BaSr2V3O9 (P-3m1, no. 164) by r²SCAN → lattice constant a 5.462 Å, lattice constant c 6.683 Å, mean distance from Ba to its 12 nearest neighbours 2.745 Å, mean distance from Sr to its 12 nearest neighbours 2.723 Å
Ba2AuP (R3m), Si substituting for P, 1 in 7 by vdW-DF-cx → computed gap between filled and empty levels 0.262 eV
Ti3B2 (P4/mbm, no. 127), neutral interstitial C atom, 30-atom cell, B-rich by HSE06 (remark: doubtful: it includes the strain energy of another functional's geometry) → formation energy -0.61 eV
CSi2Ge (Pmn21, no. 31) by PBEsol → formation energy 0.23 eV/atom